Compound & Space group & System & Theory & Remark & Surface energy σ [J m-2] \\
\hline
rhombohedral LiBa$_{3}$SbO$_{6}$ & R-3c & (11-23) facet & r²SCAN & may be polar & 0.94 \\
hexagonal GaAsO$_{3}$ & P6$_{3}$22 & (0001) facet & r²SCAN & - & 0.03 \\
Mg2TiO3 & P-6m2 & (11-23) surface & r²SCAN & - & 1.81 \\
CuGaTe2 & Pna21 & (100) surface & r2SCAN+rVV10 & - & 0.47 \\
rock-salt ScSb & Fm-3m & (100) surface & r2SCAN+rVV10 & - & 0.75 \\
orthorhombic MgSe$_{2}$ & Pnnm & (001) facet & r²SCAN & - & 0.47 \\
orthorhombic gallium vanadate (GaVO$_{4}$) & Cmcm & (011) facet & r²SCAN & - & 0.60 \\
cubic KNa$_{2}$Sb & Fm-3m & (331) facet & r2SCAN+rVV10 & - & 0.45 \\
orthorhombic gallium oxybromide (GaOBr) & Pca2$_{1}$ & (010) facet & r2SCAN+rVV10 & - & 0.11 \\
Mg3Ni4P4 & Immm & (110) surface, no spin & r²SCAN & - & 1.09 \\
tetragonal ZnAu$_{2}$GeO$_{4}$ & I-42d & (105) facet & r²SCAN & - & 0.99 \\
cubic BaPtBi & F-43m & (110) facet & r2SCAN+rVV10 & - & 0.19 \\